{"formula": "Ba4Hf2ZrTiS12", "sg": "I4mm", "xc": "DFT-LDA", "remark": "doubtful: the cell and its end members may not have kept one structure", "energy relative to the composition-weighted average of Ba2HfTiS6 and Ba2HfZrS6 in their P4mm forms [meV per atom]": 4.257}